DFT results

B1 table salt; DFT (PBE); theoretical density: 2.105 g/cc; average distance from each atom to its closest neighbor: 2.846 Å; a: 5.692 Å; mean distance d_avg of the 6 nearest atoms from the Cl site: 2.846 Å; vs measured: density = 2.2 g/cm³ (rocksalt, 298 K), a = 5.641 Å (299 K, X-ray diffraction)